* a-InGaZnO (In:Ga:Zn = 1:1:4), O atom (neighbours Zn at 1.94 Å (which has 4 O), Zn at 1.96 Å (4 O), Zn at 1.97 Å (4 O), Zn at 2.05 Å (5 O)), defect-free, quenched sample 4: LAK ΔSCF on r2SCAN geometries (remark: not checked against measurements; a learned potential made the glass) O 1s core-level shift (CLS) from the mean O binding energy in the pristine film -0.16 eV
* Th3P4-type La3Te4, r2SCAN structure: LAK (remark: without dispersion, so weakly bound layers or chains may lie too far apart) G/A (ballistic) across (001) 0.250 ×10¹⁵ S/m², G/A (ballistic) across (110) 0.253 ×10¹⁵ S/m², G/A (ballistic) across (111) 0.264 ×10¹⁵ S/m²
* amorphous In-Zn oxide (In:Zn = 1:1), In atom (neighbours O at 2.06, 2.14, 2.15, 2.22 and 2.24 Å; nearest metal Zn at 2.90 Å; 3.84 Å from the defect) at interstitial H (charge 0; as H on metal; nearest metals Zn at 1.8 Å, Zn at 1.8 Å, Zn at 2.9 Å, Zn at 3.1 Å and In at 3.6 Å): r²SCAN (remark: a learned potential made the glass; this method's Ga and In couplings were 30 to 70% too small in two measured radicals; the isotropic part lacks core polarization; this form is never the stable one in HSE06) ¹¹⁵In hyperfine tensor average (A_xx + A_yy + A_zz)/3 -79.0 MHz, weakest principal hyperfine coupling to the indium-115 nucleus -77.3 MHz, middle eigenvalue of the In-115 hyperfine matrix (ordered by magnitude) -78.9 MHz, principal ¹¹⁵In hyperfine coupling constant of greatest magnitude -80.9 MHz
* H interstitial defect in amorphous InGaZnO4, charge +1, as a hydroxyl whose O is bonded to Zn at 2.06 Å, In at 2.16 Å, In at 2.29 Å, with the next O 2.0 Å from H: r²SCAN (remark: a learned potential made the glass; this method's wavenumbers just missed their lab check) harmonic O-H stretching frequency 3597 1/cm, R_O-H 0.974 Å, Bader charge of H 0.59 e
* amorphous In-Ga-Zn oxide (In:Ga:Zn = 4:2:3), O atom (bonded to 2 Ga and 1 Zn; 3.10 Å from the defect) at interstitial H (charge -1; as H on metal; nearest metals Zn at 1.7 Å, In at 2.0 Å, Zn at 2.4 Å, Ga at 3.2 Å and In at 3.2 Å): HSE06 on r2SCAN geometries (remark: such values missed their lab check; a learned potential made the glass; usually not the lowest form at this charge; the sign means little, as η is near 1) oxygen-17 quadrupolar coupling C_Q 5.03 MHz
* wurtzite GaN with In on 50% of the cation sites, stress-free, one quasi-random Ga24In24N48 cell: LDA (remark: the same calculation in r2SCAN+rVV10 missed its lab check) in-plane optical dielectric constant (perpendicular to c) 7.23, ε∞ (E ∥ c) 7.43
* bare W(110) slab, reaction [C4H7O]* + HfCl4 → Cl* + [C4H7O]HfCl3* at a full inhibitor layer of butanoic acid (bound by nPrCOOH → C4H7O* + O* + ½ H2; 4.0 per nm²), 1.48 nm² cell, gas at 10 Pa: transition-state theory on r2SCAN+rVV10 (remark: not checked against measurements; with estimated vibrations) log10 of the prefactor of the reaction from the adsorbed state in s⁻¹ at 250 °C 13.1, common logarithm of the forward reaction rate coefficient (per second, from the adsorbed state) at 250 °C 6.4
* wurtzite AlN alloyed with Y at 8.33% of the cation sites, (0001) film at 0% biaxial strain, one quasi-random Al44Y4N48 cell, single domain: r2SCAN+rVV10 (remark: not checked against measurements) e33 1.71 C/m2, e31 -0.66 C/m2, e15 -0.34 C/m2, e31,f -1.27 C/m2
* Y on the Zr sublattice paired with a missing O atom at the 180° ferroelectric domain wall on (010) in polar orthorhombic (Pca2₁) ZrO2, with the tetragonal pattern kept and the polar layers in register, charge +1, defect at (0, 0, 0) and (0.25, -0.25, 0.25) of the non-polar parent's cell, 3-fold O site, one defect per 54 Å² of wall, wall moving with oxygen staying in its cation tetrahedron: HSE06 on r2SCAN+rVV10 geometries (remark: not checked against measurements; the defect's form is only metastable; the wall slides freely from some places; uncorrected for its images' field, which can attract the wall) largest overall uphill energy for the domain wall to get past the defect, easier of the two directions 0.449 eV, highest overall energy barrier for domain-wall motion past the defect in the harder direction 0.482 eV
* reaction Ru(dmpd)* + H* → Ru* + Hdmpd* on Ru(0001), Hdmpd: 2,4-dimethyl-1,3-pentadiene, dmpd: 2,4-dimethylpentadienyl: harmonic transition-state theory on rev-vdW-DF2 (remark: this method missed its lab check on barriers; the saddle is only one stage's, and another may be higher; DFT didn't follow the whole path) log10(k_f/s⁻¹) at 200 °C, per site at unit coverages -2.4, log10(k_f/s⁻¹) at 300 °C, per site at unit coverages 0.2, log10(k_f/s⁻¹) at 400 °C, per site at unit coverages 2.0, log10 of the backward rate constant in site⁻¹ s⁻¹ at 300 °C and unit coverages 2.9
* otherwise H-passivated Si(111) surface, reaction SiH3CH3(g) → SiH2CH3* + H* (dissociative adsorption) at two neighbouring top atoms (bare Si and bare Si), 1.15 nm² cell: RPBE//r2SCAN+rVV10 (remark: not checked against measurements) pre-reaction adsorption energy, negative when bound 0.06 eV, reaction energy from separated reactants to product -1.97 eV
* Co + Sn system (two neutral atoms in free space), lowest electronic state found, relative to the separate atoms: scalar-relativistic CCSD(T) (remark: not checked against measurements) interaction energy at a separation of 1.4 Å 25.42 eV, interaction energy at a separation of 1.5 Å 16.00 eV, interaction energy at a separation of 1.6 Å 9.836 eV
* amorphous gallium zinc oxide with an atomic Ga:Zn ratio of 1:1, Zn atom (bonded to 4 O; 2.49 Å from the defect) at interstitial H (charge -1; as a hydroxyl; nearest metals Zn at 2.5 Å, Ga at 2.6 Å, Zn at 2.6 Å, Zn at 2.6 Å and Zn at 2.6 Å): r²SCAN (remark: such values missed their lab check; a learned potential made the glass; it may ionize in a larger cell; metals trap two of the electrons, and in HSE06 such forms are almost never as stable as charge +1; includes a lasting rearrangement of the glass) zinc-67 quadrupolar coupling C_Q -15.7 MHz, η (EFG) 0.49
* gaseous PtCl4⁺, doublet, rearranged, cation of: platinum tetrachloride: B2GP-PLYP-D3(BJ)//ωB97X-D3(BJ) (remark: a ground state's spin is unsure) electronic energy difference E(quartet) − E(doublet) 0.11 eV
* Langmuir–Hinshelwood step MoOCl4* + H* → MoOCl3* + HCl* on the (110) surface of Mo precovered with 10.7 H per nm², 1.12 nm² cell: rev-vdW-DF2 (remark: this method missed its lab check on clean surfaces' barriers; an adsorbed state may be short-lived; it may split as it lands; the layer rearranges into a higher form than its reference, and a lower one may exist; only an estimate, as no saddle converged) ΔE‡ from the separately adsorbed reactants 2.12 eV
* single Ta atom on freestanding 1H-WS2 monolayer with one S vacancy in the top S layer, where it lands from above: r2SCAN+rVV10 Bader charge of Ta 0.91 e, site-projected moment of Ta (Hirshfeld scheme) 0.77 μ_B, M_tot 1 μ_B, shortest Ta-W distance 2.60 Å, shortest Ta-S distance 2.67 Å